DFT results

DFT-r2SCAN run on BaPbSi3O9 (P-6c2), neutral O vacancy, O-rich finished: ΔEf = 4.2 eV
DFT-HSE06 run on BaCa₂(AsO₄)₂ (#148), neutral vacant oxygen site (VO), in the oxygen-rich limit finished: ΔEf = 2.4 eV
DFT-r2SCAN run on gallium iridium oxide (GaIrO₄) (#65), neutral vacant oxygen site (VO), in the oxygen-rich limit finished: ΔEf = 2.9 eV
DFT-r2SCAN run on Si₇C₇H₉ (#8), neutral vacant silicon site (VSi), in the silicon-rich limit finished: ΔEf = 0.2 eV
DFT-r2SCAN run on V2O5 (P4/n), neutral O vacancy, O-rich finished: ΔEf = 2.2 eV
DFT-r2SCAN run on ordered Hf₀.₇₅Zr₀.₂₅N (#194), neutral vacant nitrogen site (VN), in the nitrogen-rich limit finished: ΔEf = 3.5 eV
DFT-r2SCAN run on lead iridium tungsten oxide (Pb₄Ir₃WO₁₄) (#166), neutral vacant oxygen site (VO), in the oxygen-rich limit finished: ΔEf = -0.9 eV
DFT-r2SCAN run on titanium tungsten aluminum carbide (Ti₂W₂AlC₃) (#187), neutral vacant aluminum site (VAl), in the aluminum-rich limit finished: ΔEf = 2.8 eV
DFT-r2SCAN run on Li-Mn-Pt compound LiMnPt₂ (#139), neutral vacant manganese site (VMn), in the manganese-rich limit finished: ΔEf = 2.6 eV
DFT-r2SCAN run on calcium copper gold germanide (Ca₃CuAu₆Ge₄) (#44), neutral vacant copper site (VCu), in the copper-rich limit finished: ΔEf = 0.6 eV
r²SCAN+rVV10 run on Cu3TaTe4 (P-43m), neutral Cu vacancy, Cu-rich finished: ΔEf = 1.0 eV
DFT-r2SCAN run on Ti-Ni-Pd compound TiNiPd₂ (#63), neutral vacant nickel site (VNi), in the nickel-rich limit finished: ΔEf = 1.4 eV
DFT-r2SCAN run on barium indium oxide (Ba₃In₂O₆) (#139), neutral vacant indium site (VIn), in the indium-rich limit finished: ΔEf = 6.8 eV
DFT-r2SCAN run on silver vanadium selenide (Ag₃VSe₄) (#215), neutral vacant silver site (Va(Ag)), in the silver-rich limit finished: ΔEf = 0.5 eV
DFT-r2SCAN run on half-Heusler ScNiSb, neutral vacant nickel site (VNi), in the nickel-rich limit finished: ΔEf = 1.0 eV
r²SCAN+rVV10 run on NaCa₃GaAs₂Te₂ (#14), neutral vacant tellurium site (VTe), in the tellurium-rich limit finished: ΔEf = 4.5 eV
DFT-HSE06 run on AlSi2S (R-3m), neutral S vacancy, S-rich finished: ΔEf = 4.3 eV
DFT-r2SCAN run on Rb2Ta2WTeO12 (C2/m), neutral O vacancy, O-rich finished: ΔEf = 2.6 eV
r²SCAN+rVV10 run on K₂BiSbTe₄ (#166), neutral vacant antimony site (VSb), in the antimony-rich limit finished: ΔEf = 2.3 eV
r²SCAN+rVV10 run on lead scandium selenide (PbSc₂Se₄) (#62), neutral vacant selenium site (VSe), in the selenium-rich limit finished: ΔEf = 3.6 eV
HSE06+D3 run on BiSbS₃ (#62), neutral vacant sulfur site (VS), in the sulfur-rich limit finished: ΔEf = 1.9 eV
r²SCAN+rVV10 run on Sr₄GeTe₂ (#62), neutral vacant tellurium site (VTe), in the tellurium-rich limit finished: ΔEf = 3.8 eV
DFT-r2SCAN run on V₂SiO₄ (#62), neutral vacant silicon site (Va(Si)), in the silicon-rich limit finished: ΔEf = 1.8 eV
r²SCAN+U+rVV10 run on magnesium cobalt aluminum oxide (MgCo₂Al₆O₁₂) (#141), neutral vacant oxygen site (VO), in the oxygen-rich limit finished: ΔEf = 6.7 eV
DFT-r2SCAN run on sodium ruthenium oxide (Na₂Ru₂O₇) (#46), neutral vacant oxygen site (VO), in the oxygen-rich limit finished: ΔEf = -1.5 eV
DFT-r2SCAN run on Na2BiNbO6 (P21/c), neutral O vacancy, O-rich finished: ΔEf = 1.3 eV
DFT-r2SCAN run on titanium ruthenium germanide (Ti₈Ru₁₃Ge₇) (#129), neutral vacant titanium site (VTi), in the titanium-rich limit finished: ΔEf = 1.7 eV
DFT-PBEsol run on Sc-Pt compound ScPt₇ (#225), neutral vacant platinum site (VPt), in the platinum-rich limit finished: ΔEf = 1.4 eV
DFT-r2SCAN run on lanthanum terbium gold arsenide (La₃TbAu₂As₄) (#166), neutral vacant terbium site (VTb), in the terbium-rich limit finished: ΔEf = 5.0 eV
r²SCAN+rVV10 run on barium mercury telluride (Ba₁₃Hg₂Te₁₃) (#139), neutral vacant tellurium site (VTe), in the tellurium-rich limit finished: ΔEf = 3.6 eV
DFT-PBEsol run on dysprosium ruthenium boride (DyRuB₂) (#62), neutral vacant dysprosium site (VDy), in the dysprosium-rich limit finished: ΔEf = 4.4 eV
DFT-r2SCAN run on Ca₃Ga₂As₂S₂ (#194), neutral vacant sulfur site (VS), in the sulfur-rich limit finished: ΔEf = 5.3 eV